crystal	symmetry	case	functional	remark	E_vac − E_VBM [eV]
(100) AlNaGe surface	P4/nmm	film 4.2 angstroms in thickness	PBE	-	3.10
Bi2MnTe4	-	free-standing 2D crystal, at an in-plane biaxial strain of +0.8%	WC	-	4.74
GeS (germanium monosulfide)	-	free-standing 2D crystal	PBE0@PBE	-	5.94
InGaSe2	Pm	sheet, 2 layers	HSE06@PBE	doubtful	6.10